Cs4KF5 (space group I4)
functional: DFT-PBEsol
shear modulus (Hill average): 11.21 GPa
Young's modulus (Hill average): 29.20 GPa
elastic constant C11: 46.04 GPa
elastic constant C12: 17.34 GPa
elastic constant C13: 13.73 GPa

rhombohedral RhAgS<sub>2</sub> (space group R-3m)
functional: MACE-MPA-0 (machine-learned potential)
shear modulus (Hill average): 20.34 GPa
Young's modulus (Hill average): 55.21 GPa
elastic constant C11: 85.92 GPa
elastic constant C12: 31.95 GPa
elastic constant C13: 50.53 GPa
elastic constant C33: 194.1 GPa

rhombohedral Hg<sub>7</sub>S<sub>5</sub>Te<sub>2</sub> (space group R3m)
functional: PET-MAD-S 1.6 (machine-learned potential)
shear modulus (Hill average): 13.56 GPa
Young's modulus (Hill average): 37.16 GPa
elastic constant C11: 71.36 GPa
elastic constant C12: 37.53 GPa
elastic constant C13: 33.07 GPa
elastic constant C33: 78.32 GPa

orthorhombic Ga<sub>5</sub>As<sub>4</sub>P (space group Imm2)
functional: GFN1-xTB (tight binding)
shear modulus (Hill average): 31.27 GPa
Young's modulus (Hill average): 79.71 GPa
Poisson's ratio (Hill average): 0.274
Vickers hardness (empirical estimate): 4.722 GPa
longitudinal speed of sound in a polycrystal: 4.596 km/s
transverse speed of sound in a polycrystal: 2.563 km/s

orthorhombic Al<sub>3</sub>PtWTi (space group Amm2)
functional: PET-MAD-S 1.6 (machine-learned potential)
shear modulus (Hill average): 79.46 GPa
Young's modulus (Hill average): 204.3 GPa
Poisson's ratio (Hill average): 0.285
longitudinal speed of sound in a polycrystal: 5.333 km/s
transverse speed of sound in a polycrystal: 2.922 km/s
elastic Debye temperature: 392.4 K

trigonal Co<sub>4</sub>S<sub>3</sub>OCl<sub>4</sub> (space group P3m1)
functional: r2SCAN+rVV10
shear modulus (Hill average): 24.69 GPa
Young's modulus (Hill average): 62.34 GPa
elastic constant C11: 178.7 GPa
elastic constant C12: 43.22 GPa
elastic constant C13: 13.89 GPa

rhombohedral SnPb<sub>3</sub>Se<sub>2</sub>Te<sub>2</sub> (space group R3m)
functional: PET-MAD-S 1.6 (machine-learned potential)
shear modulus (Hill average): 20.52 GPa
Young's modulus (Hill average): 52.72 GPa
elastic constant C11: 68.87 GPa
elastic constant C12: 23.35 GPa
elastic constant C13: 32.50 GPa
elastic constant C33: 53.75 GPa

monoclinic TiTa<sub>3</sub>Nb<sub>4</sub>Si<sub>4</sub> (space group C2/m)
functional: PET-OMat-S (machine-learned potential)
shear modulus (Hill average): 84.44 GPa
Young's modulus (Hill average): 218.4 GPa
highest zone-centre vibration of the computed cell: 390.1 cm⁻¹
Poisson's ratio (Hill average): 0.293
longitudinal speed of sound in a polycrystal: 5.682 km/s
transverse speed of sound in a polycrystal: 3.073 km/s

tetragonal CuRuTa (space group I4mm)
functional: PET-MAD-S 1.6 (machine-learned potential)
shear modulus (Hill average): 68.85 GPa
Young's modulus (Hill average): 185.1 GPa
elastic constant C11: 245.2 GPa
elastic constant C12: 205.7 GPa
elastic constant C13: 148.2 GPa
elastic constant C33: 284.8 GPa

rhombohedral Cu<sub>3</sub>AgPt (space group R3m)
functional: EAM (force field)
shear modulus (Hill average): 37.32 GPa
Young's modulus (Hill average): 102.9 GPa
elastic constant C11: 210.9 GPa
elastic constant C12: 119.4 GPa
elastic constant C13: 97.95 GPa
elastic constant C33: 219.3 GPa

Co2Pt2CuAl (space group P4mm)
functional: MACE-MPA-0 (machine-learned potential)
shear modulus (Hill average): 77.44 GPa
Young's modulus (Hill average): 204.9 GPa
elastic constant C11: 312.9 GPa
elastic constant C12: 106.8 GPa
elastic constant C13: 170.5 GPa
elastic constant C33: 219.5 GPa

orthorhombic Cu<sub>2</sub>WV (space group Cmmm)
functional: SevenNet-0 (machine-learned potential)
shear modulus (Hill average): 32.74 GPa
Young's modulus (Hill average): 92.69 GPa
Poisson's ratio (Hill average): 0.416
longitudinal speed of sound in a polycrystal: 4.471 km/s
transverse speed of sound in a polycrystal: 1.698 km/s
elastic Debye temperature: 242.5 K

rhombohedral Zn<sub>4</sub>S<sub>2</sub>SeTe (space group R3m)
functional: PET-MAD-S 1.6 (machine-learned potential)
shear modulus (Hill average): 30.77 GPa
Young's modulus (Hill average): 79.25 GPa
elastic constant C11: 108.9 GPa
elastic constant C12: 41.20 GPa
elastic constant C13: 35.19 GPa
elastic constant C33: 119.5 GPa

CuAgGa₄As₂Te₄ (space group C222, no. 21)
functional: PET-OMat-S (machine-learned potential)
shear modulus (Hill average): 23.60 GPa
Young's modulus (Hill average): 60.84 GPa
highest zone-centre vibration of the computed cell: 232.8 cm⁻¹
energy of mixing from CuGa2AsTe2 and AgGa2AsTe2 in the I-4m2 structure: 5.206 meV/atom
Poisson's ratio (Hill average): 0.289
longitudinal speed of sound in a polycrystal: 3.795 km/s

orthorhombic Cu<sub>2</sub>AgAsS<sub>4</sub> (space group Pmn2<sub>1</sub>)
functional: DFT-PBEsol
shear modulus (Hill average): 27.47 GPa
Young's modulus (Hill average): 73.75 GPa
highest zone-centre vibration of the computed cell: 358.1 cm⁻¹
Poisson's ratio (Hill average): 0.343
longitudinal speed of sound in a polycrystal: 4.886 km/s
transverse speed of sound in a polycrystal: 2.391 km/s

tetragonal AgIr<sub>2</sub>Mg<sub>3</sub> (space group P4/mmm)
functional: SevenNet-l3i5 (machine-learned potential)
shear modulus (Hill average): 28.37 GPa
Young's modulus (Hill average): 77.69 GPa
elastic constant C11: 126.5 GPa
elastic constant C12: 110.4 GPa
elastic constant C13: 86.78 GPa
elastic constant C33: 98.98 GPa